Q: What does GGA-PBE give for L21-AlNi2Ti?
A: The density of states within about 0.2 eV of the Fermi level is 0.875 states/eV per atom and the mean Fermi velocity is 3.016 10⁵ m/s.

Task: estimate the GGA-PBE result for tungsten substituting for hafnium (site 1 of 2) in ordered Hf0.75Ti0.25N [Cmmm, orthorhombic] (16.7% W).
Answer: density of states within about 0.4 eV of the Fermi level 0.346 states/eV per atom

Task: estimate the GGA-PBEsol result for Hf3Si3N8 [C2, monoclinic].
Answer: volume 11.5 Å³/atom

Q: What does GGA-PBE give for a Zr2BC(10-10) slab [R-3m, rhombohedral] (5.8 Å film)?
A: The mean distance to the nearest neighbour is 2.225 Å, the distance between the film's outermost nuclei is 4.625 Å and the shortest distance between two atoms is 2.133 Å.

Q: What does r2SCAN+D3(BJ) give for a (11-20) film of GaAlAs2 (about 10 Å thick ({110} on the underlying cubic axes), with P for the outermost As)?
A: The ionization potential is 5.55 eV.

Task: estimate the GGA-PBE result for Sc2YN3 [Immm, orthorhombic] (remark: without LO-TO splitting).
Answer: highest zone-center phonon 536 cm-1

Q: What does GGA-PBE give for a ScP(11-20) slab [P63/mmc, hexagonal] (7.4 Å film)?
A: The calculated band gap is 0.00 eV.
Experimentally, bulk ScP (Fm-3m) has a band gap of 1.1 eV (p to d gap).

Q: What does GGA-PBE give for rock-salt InN [Fm-3m]?
A: The density is 8.199 g/cm³, the mean distance to the nearest neighbour is 2.354 Å and the mean distance from In to its 6 nearest neighbours is 2.354 Å.
Experiment gives InN (wurtzite, P63mc) a density of 6810 kg/m³ (300 K).

Task: estimate the PET-OMat-S (machine-learned potential) result for a neutral missing silicon atom (next to 1 Nb, 5 Pt and 2 Si) in Pt2NbSi3 [Pmc21, orthorhombic] (24-atom cell, from the pure elements).
Answer: formation energy 2.19 eV

Task: estimate the r²SCAN result for a neutral zinc-on-hafnium antisite defect in C15 Zn2Hf (24-atom cell).
Answer: density of states within about 0.4 eV of the Fermi level 0.648 states/eV per atom

Q: What does GGA-PBEsol give for ordered In0.8Al0.2N [C2/m, monoclinic] (remark: without LO-TO splitting)?
A: The highest zone-center phonon is 581 cm-1.

Task: estimate the GGA-PBEsol result for IrNiSi2 [Pmm2].
Answer: density of states within about 0.4 eV of the Fermi level 0.275 states/eV per atom